DFT results

crystal	symmetry	case	method	remark	result
Li2SrTa2O7	I4/mmm	-1.5% uniaxial strain along [001]	GGA-PBE	-	hole effective mass (harmonic mean over directions) 1.547 m₀; ΔE vs. the undeformed cell 0.909 meV/atom; σ_uniaxial (tensile > 0) -1.270 GPa
Zr2Se3Te	-	sheet	GGA-PBE	-	hole effective mass (harmonic mean over directions) 0.263 m₀
ScBiSb2Te6	R3m	-	r²SCAN+D3(BJ)	-	hole effective mass (harmonic mean over directions) 0.281 m₀
AgInI2	-	sheet, -0.8% uniaxial strain along a shortest lattice vector	GGA-PBE	doubtful	hole effective mass (harmonic mean over directions) 0.872 m₀
TaCo3Li2O8	R-3m	+2% uniaxial strain along [0001], other dimensions held	GGA-PBEsol	-	hole effective mass (harmonic mean over directions) 2.471 m₀; ΔE vs. the undeformed cell 2.549 meV/atom; σ_uniaxial (tensile > 0) 4.786 GPa
In4Te2SeS	P3m1	-0.75% biaxial strain in the (0001) plane	PBE+D3(BJ)	doubtful	hole effective mass (harmonic mean over directions) 0.119 m₀
chalcopyrite zinc silicon arsenide	-	-1% biaxial strain in the (100) plane	GGA-PBE	-	hole effective mass (harmonic mean over directions) 0.156 m₀
CsAg3O2	P-3m1	-	GGA-PBE	-	hole effective mass (harmonic mean over directions) 0.752 m₀
Sb2CO5	Imm2	at 1.5 GPa	PBE+D3(BJ)	-	hole effective mass (harmonic mean over directions) 1.435 m₀
GeSi6C7	R3m	-	GFN1-xTB (tight binding)	-	hole effective mass (harmonic mean over directions) 0.916 m₀
Ti2SnPbO6	P4/mmm	-	revPBE	-	hole effective mass (harmonic mean over directions) 0.427 m₀
ScTlF4	P4/mmm	-	LDA	doubtful	hole effective mass (harmonic mean over directions) 1.230 m₀